DFT results

HISS predicts that the (100) face of Ba-Mg-Ag-Zn compound BaMg<sub>2</sub>AgZn [I4mm] (9.1 Å film) (remark: doubtful: it includes the strain energy of another functional's geometry) has a surface energy per unit area of 0.63 J/m².